W(C6H6)⁻ + C6H6 channel of dissociative attachment to W(C6H6)2 in the gas phase by r2SCAN-D4//ωB97X-D3(BJ) (remark: not checked against measurements; a ground state's spin is unsure) -> 0 K thermochemical threshold energy 3.17 eV
gas-phase dissociation Si(vinyl)3⁻ → Si(vinyl)2⁻ + C2H3 by ωB97M-V//ωB97X-D3(BJ) (remark: not checked against measurements) -> energy change on dissociation at 0 K 3.32 eV
decomposition of adsorbed SiF2CH3 to adsorbed CH3 and adsorbed SiF2 on the W(110) surface by harmonic transition-state theory on optB88-vdW//rev-vdW-DF2 (remark: the same calculation in rev-vdW-DF2 missed its lab check on barriers) -> lg(k_fwd/s⁻¹) at 200 °C 5.0, lg(k_fwd/s⁻¹) at 300 °C 6.2, lg(k_fwd/s⁻¹) at 400 °C 7.1, common logarithm of the rate constant of the back reaction in s⁻¹ per site, at 300 °C and unit coverages 5.3
bixbyite In2O3, carbon–carbon defect pair (CO–CO), charge +2, C2 symmetry, atom: the other of the defect's two C, with 1 C and 2 In as neighbours by DFT-r2SCAN -> on-site IFC along the stiffest principal axis (rest of the lattice fixed) 78.8 eV/Å², on-site force constant along the intermediate principal axis (all other atoms fixed) 8.98 eV/Å², self-force constant along the softest principal axis with the rest of the lattice frozen 2.09 eV/Å²
the gas-phase ion-pair formation e⁻ + GeMe2Br → GeMe2⁺ + Br⁻ + e⁻ by r2SCAN-D4//ωB97X-D3(BJ) (remark: not checked against measurements) -> 0 K thermochemical threshold energy 7.21 eV
wurtzite Al0.67Sc0.33N alloyed with La at 16.7% of the cation sites, (0001) film at -2% biaxial strain, one quasi-random Al24Sc16La8N48 cell, single domain by DFT-r2SCAN (remark: not checked against measurements) -> piezoelectric modulus e33 1.56 C m⁻², piezoelectric modulus e31 -0.79 C m⁻², piezoelectric modulus e15 -0.66 C m⁻², e31,eff of a substrate-clamped thin film -1.61 C m⁻²
clean TiN (100) facet, reaction AlHMe2 → AlMe2* + H* (AlHMe2 = hydridodimethylaluminium), 1.16 nm² cell, gas at 10 Pa by transition-state theory on optB88-vdW//r2SCAN+rVV10 (remark: r2SCAN+rVV10 missed its lab check on sticking probabilities; a structure isn't fully relaxed; the product can fall back, so it assumes a further step that takes 1 s; with estimated vibrations) -> lg(r_net / s⁻¹) per site, competing pathways excluded, T = 150 °C -17.0, lg(r_net / s⁻¹) per site, competing pathways excluded, T = 250 °C -13.9, lg(r_net / s⁻¹) per site, competing pathways excluded, T = 350 °C -11.8, lg(r_net / s⁻¹) per site, competing pathways excluded, T = 450 °C -10.3
O-precovered Ru(0001) (0.25 ML, hcp sites, 2×2), intact adsorbed HCHO, coverage 0.99 per nm² by r2SCAN on r2SCAN+rVV10 geometries -> adsorbate-modified work function 5.14 eV